r2SCAN gives Ge on Al's site next to interstitial N in wurtzite AlN (P63mc) (charge 0) (remark: such values missed their lab check, which had only other elements) an initial-state Al 2p binding-energy shift from the perfect crystal (one atom 2.4 Å from the defect's centre) of 0.18 eV, an initial-state Al 2p binding-energy shift from the perfect crystal (mean over 2 atoms 2.7 Å from the defect's centre) of -0.11 eV, an initial-state Al 2p binding-energy shift from the perfect crystal (one atom 3.2 Å from the defect's centre, the lower in value of 2 sorts there) of -0.21 eV, an initial-state Al 2p binding-energy shift from the perfect crystal (mean over 2 atoms 3.2 Å from the defect's centre, the higher in value of 2 sorts there) of -0.05 eV and an initial-state Al 2p binding-energy shift from the perfect crystal (mean over 2 atoms 3.7 Å from the defect's centre) of 0.15 eV.
r2SCAN predicts that Pd_Al in alpha-alumina (No. 167) (in the q = +1 charge state) (remark: such values missed their lab check, which had only other elements) has an initial-state Al 2p binding-energy shift from the perfect crystal (one atom 2.7 Å from the defect's centre) of 0.74 eV, an initial-state Al 2p binding-energy shift from the perfect crystal (mean over 3 atoms 2.8 Å from the defect's centre) of 0.45 eV and an initial-state Al 2p binding-energy shift from the perfect crystal (mean over 2 atoms 3.3 Å from the defect's centre) of 0.32 eV.
r2SCAN gives N on O's site in rhombohedral LaAlO3 (R-3c) (charge -1) (remark: such values missed their lab check, which had only other elements) an initial-state Al 2p binding-energy shift from the perfect crystal (mean over 2 atoms 1.9 Å from the defect's centre) of -0.45 eV, an initial-state La 3d binding-energy shift from the perfect crystal (one atom 2.5 Å from the defect's centre) of -0.47 eV, an initial-state La 3d binding-energy shift from the perfect crystal (mean over 2 atoms 2.6 Å from the defect's centre) of -0.33 eV and an initial-state La 3d binding-energy shift from the perfect crystal (one atom 2.8 Å from the defect's centre) of -0.22 eV.